First-principles data

perovskite YGaO3, (001) face, 10.5 Å thick film by DFT-r2SCAN => electron affinity 3.01 eV